DFT results

| Formula | Symmetry | Case | Theory | Remark | Result |
|---|---|---|---|---|---|
| ZrSSe | R3m | - | PBE+D3(BJ) | - | Fermi velocity averaged over the Fermi surface 1.795 10⁵ m/s |
| LuIn3 | Pm-3m, no. 221 | biaxially strained by -2.4% in the (001) plane | GGA-PBEsol | doubtful | Fermi velocity averaged over the Fermi surface 6.953 10⁵ m/s |
| L10 NiCu | P4/mmm | -0.8% biaxial strain in the (001) plane | GGA-PBEsol | - | Fermi velocity averaged over the Fermi surface 3.017 10⁵ m/s; energy difference ΔE with respect to the unstrained lattice 0.853 meV/atom; half-trace of the in-plane stress tensor (compression negative) -1.575 GPa |
| CoAl3 | Pm-3m | -3% uniaxial strain along [111] | GGA-PBEsol | doubtful | Fermi velocity averaged over the Fermi surface 5.505 10⁵ m/s; uniaxial stress σ (positive in tension) -6.335 GPa |
| L12 LaPb3 | Pm-3m | -2% biaxial strain in the (001) plane | GGA-PBEsol | doubtful | Fermi velocity averaged over the Fermi surface 5.459 10⁵ m/s; energy difference ΔE with respect to the unstrained lattice 4.344 meV/atom |
| rocksalt europium sulfide | - | uniaxially strained by -0.8% along [111] | GGA-PBEsol | - | Fermi velocity averaged over the Fermi surface 1.497 10⁵ m/s; maximum site-projected spin moment 6.746 μ_B |
| Hg3Sn | C2/m, no. 12 | - | WC | - | Fermi velocity averaged over the Fermi surface 10.64 10⁵ m/s |
| hcp magnesium | P63/mmc, no. 194 | under 6 GPa pressure | PW91 | - | Fermi velocity averaged over the Fermi surface 9.837 10⁵ m/s |
| FeCo2Pt | P-6m2, no. 187 | - | GGA-PBEsol | - | Fermi velocity averaged over the Fermi surface 2.625 10⁵ m/s; spin polarization near the Fermi level -64.92 %; maximum site-projected spin moment 2.483 μ_B; directionally averaged bare plasma frequency 5.348 eV; ab-plane unscreened plasma frequency 5.850 eV; bare c-axis plasma frequency ωp,c 4.166 eV |
| Ru3Ir | Pmm2, no. 25 | biaxially strained by +1.5% in the (001) plane | GGA-PBEsol | doubtful | Fermi velocity averaged over the Fermi surface 5.206 10⁵ m/s |
| TiTaRu2 | Fm-3m, no. 225 | - | r²SCAN | - | Fermi velocity averaged over the Fermi surface 3.588 10⁵ m/s |
| IrPt2 | Immm | +1% biaxial strain in the (001) plane | DFT-LDA | - | Fermi velocity averaged over the Fermi surface 3.545 10⁵ m/s |
| zirconium nitride (ZrN) | P63/mmc, no. 194 | biaxially strained by -1% in the (11-20) plane | r²SCAN | doubtful | Fermi velocity averaged over the Fermi surface 4.727 10⁵ m/s |
| AgAl | P63/mmc, no. 194 | using the CoAl cell parameters | WC | doubtful | Fermi velocity averaged over the Fermi surface 7.974 10⁵ m/s |
| copper aluminum oxide (CuAlO2) | P3m1, no. 156 | - | r²SCAN | - | Fermi velocity averaged over the Fermi surface 1.149 10⁵ m/s |
| barium monosilicide (BaSi) | Cmcm, no. 63 | under 0.5 GPa pressure | r²SCAN | doubtful | Fermi velocity averaged over the Fermi surface 3.284 10⁵ m/s |